Computed values

Hf$_3$GeN$_2$ in P6$_3$/mmc was studied in r²SCAN, where its reflectivity for light of wavelength 450 nm equals 65 %, its reflectivity for light of wavelength 550 nm equals 69 %, its reflectivity for light of wavelength 633 nm equals 69 % and its reflectivity for light of wavelength 650 nm equals 69 %.

CoRhIr$_4$ in Pmmn was studied in r²SCAN, where its rigidity modulus equals 194 GPa, its Young's modulus E equals 485 GPa, its Poisson's ratio equals 0.25, its calculated density equals 18.9 g/cc, its bulk modulus equals 324 GPa and its elastic anisotropy (universal index) equals 0.28.

YNb2Ir2 in I4/mmm was studied in r²SCAN, where its volume per atom equals 20.5 Å3/atom.

Pd$_6$BiSb in Pmma was studied in r²SCAN, where its Im ε$_{inter}$ at ħω = 0.5 eV equals 102, its Im ε$_{inter}$ at ħω = 0.75 eV equals 63, its Im ε$_{inter}$ at ħω = 1 eV equals 42, its Im ε$_{inter}$ at ħω = 1.25 eV equals 31, its Im ε$_{inter}$ at ħω = 1.5 eV equals 24 and its Im ε$_{inter}$ at ħω = 2 eV equals 18.

Within r²SCAN, CaY$_2$Ag$_2$ in P4/mbm is found to have a volume per atom of 26.9 Å3/atom.

Within r²SCAN, Ba$_2$Mg$_4$Sn$_3$Sb in P$\bar{4}$m2 is found to have a reflectivity for light of wavelength 450 nm of 55 %, a reflectivity for light of wavelength 550 nm of 50 %, a reflectivity for light of wavelength 633 nm of 43 % and a reflectivity for light of wavelength 650 nm of 42 %.

KAg2PSe3S in Cm was studied in r2SCAN+rVV10, where its electric field gradient (EFG) V$_{zz}$ at phosphorus nuclei equals 0.64 ×10²¹ V/m², its EFG asymmetry parameter η at the P site equals 0.36, its electric field gradient (EFG) V$_{zz}$ at sulfur nuclei equals 18.3 ×10²¹ V/m², its EFG asymmetry parameter η at the S site equals 0.50, its magnitude of the S quadrupole coupling constant equals 30.7 MHz and its maximum sulfur nuclear quadrupole resonance (NQR) frequency equals 16.0 MHz.

Na$_3$Rh$_2$PuS$_6$ in C2/m was studied in r²SCAN, where its magnetic moment per atom equals 0.00 Bohr magnetons per atom.

K2SrUCl8 in P2/m was studied in HSE06, where its calculated direct band gap equals 3.19 eV.

Within r2SCAN+rVV10 shifted to the HSE06 gap, TlYCl4 in C2/c is found to have an E$_{onset}$ (direct absorption, α = 1/μm) of 5.11 eV, a calculated absorption threshold measured from the band-gap energy of 0.17 eV, an E$_{onset}$ (direct absorption, α = 10/μm) of 5.48 eV, a 589 nm absorption coefficient due to k-conserving transitions of 0.00 per μm and an ideal solar conversion efficiency of a 0.5 micron thick PV cell without phonon-assisted absorption of 0.0 %.

Na(NH$_3$)I in P2$_1$/m was studied in r2SCAN+rVV10, where its electric field gradient (EFG) V$_{zz}$ at sodium nuclei equals -1.75 ×10²¹ V/m², its EFG asymmetry parameter η at the Na site equals 0.30, its magnitude of the Na quadrupole coupling constant equals 4.39 MHz, its maximum sodium nuclear quadrupole resonance (NQR) frequency equals 2.23 MHz, its electric field gradient (EFG) V$_{zz}$ at nitrogen nuclei equals -7.68 ×10²¹ V/m² and its EFG asymmetry parameter η at the N site equals 0.02.

Hf$_2$NiP$_2$ in P6$_3$/mmc was studied in r²SCAN, where its volume per atom equals 15.5 Å3/atom.

KAg$_2$YCl$_6$ in R3 was studied in r2SCAN+rVV10, where its occupation n_3p per K atom equals 6.0, its K 3p-band center vs. VBM (occupied states) equals -12.50 eV, its occupation n_4d per Ag atom equals 9.9, its Ag 4d-band center vs. VBM (occupied states) equals -1.90 eV, its occupation n_4d per Y atom equals 1.6 and its occupation n_3p per Cl atom equals 5.6.

Within r²SCAN, Ni8AlGe2 in C2/m is found to have a nearest-neighbour Ni–Ge distance of 2.31 Å and a nearest-neighbour Ni–Al distance of 2.43 Å.

Within r²SCAN, K5Hg3F12 in P-62m is found to have a N(E$_F$) including spin-orbit coupling of 0.44 per eV per atom.

TaWS4 in Amm2 was studied in r2SCAN+rVV10, where its Im ε$_{inter}$ at ħω = 3 eV equals 8.4 and its Im ε$_{inter}$ at ħω = 5 eV equals 9.3.

U$_2$Ni$_2$In in P4/mbm was studied in r²SCAN, where its 6d-projected local density of states at the Fermi level per eV per uranium atom equals 0.45, its 5f-projected local density of states at the Fermi level per eV per uranium atom equals 1.28, its 3d-projected local density of states at the Fermi level per eV per nickel atom equals 0.22, its 5s-projected local density of states at the Fermi level per eV per indium atom equals 0.024 and its 5p-projected local density of states at the Fermi level per eV per indium atom equals 0.25.

Y$_3$CoAlS$_7$ in P6$_3$ was studied in r²SCAN, where its electron effective mass m$_n$* (density of states) equals 4.5 m0, its CB effective density of states at 300 K equals 2.4e+20 cm^-3, its energy of the next same-spin conduction band above the lowest conduction band equals 0.47 eV, its hole effective mass equals 5.4 m0, its effective hole mass for density of states calculations equals 4.8 m0 and its effective density of states in the valence band at 300 K equals 2.7e+20 cm^-3.

Within r²SCAN, Gd3NbO4S3 in Pna21 is found to have an effective mass of electrons of 17.00 m0.

Within HSE06, SrPuV$_2$O$_8$ in I$\bar{4}$m2 is found to have a calculated direct band gap of 3.18 eV.

Within r2SCAN+rVV10, K3CeY3Se8 in R-3m is found to have an E above hull of 33 meV/atom, an E$_{coh}$ of 4.78 eV/atom and a calculated density of 4.20 g/cc.

Within r²SCAN, CaYCu in I4mm is found to have a saturation magnetization of 0.059 T and a spin polarization at E$_F$ of 13 %.

Within r²SCAN, NaCaVO$_4$ in Cmcm is found to have an electron effective mass along a of 1.6 m0, an electron effective mass along b of 2.6 m0 and an electron effective mass along [001] of 6.8 m0.

Cr$_2$Rh$_9$Zn in P4/mmm was studied in r²SCAN, where its average partial charge on chromium by Bader partitioning equals 1.04 e, its average partial charge on rhodium by Bader partitioning equals -0.29 e and its average partial charge on zinc by Bader partitioning equals 0.52 e.